Computed values

compound	case	method	remark	activation energy (E$_{a}$) relative to the adsorbed reactant state [eV]
SiH$_{3}$CH$_{3}$(ads) → SiH$_{2}$CH$_{3}$(ads) + H(ads) on Mo$_{3}$Si(110) (Si termination, Br precoverage 7.4 nm⁻²)	1.35 nm² cell	RPBE//rev-vdW-DF2	the layer rearranges into a higher form than its reference, and a lower one may exist; the reactant is unbound in this method, so this means little	1.82
reaction MoHCp2* → MoCp2* + H* on Si-terminated hexagonal MoSi2(10-11)	-	RPBE//rev-vdW-DF2	the surface itself rearranges	0.33
splitting of chemisorbed CH$_{3}$C(CH$_{3}$)CH$_{3}$ into adsorbed CH$_{3}$C(CH$_{2}$)CH$_{3}$ and a hydrogen adatom on Al-terminated NiAl(100)	-	r2SCAN+rVV10//rev-vdW-DF2	the same calculation in rev-vdW-DF2 missed its lab check	1.10
the reaction Ir(MeCp)(chd)* → Ir(MeCp)* + chd* on Ir(111) precovered with 5.6 NH per nm²	1.61 nm² cell, chd: 1,3-cyclohexadiene	RPBE//rev-vdW-DF2	the layer has a lower arrangement that the search missed; the search may have missed a lower arrangement of the layer; a lower path, on which other bonds change too, may exist; DFT didn't follow the whole path; the reactant is unbound in this method, so this means little	2.35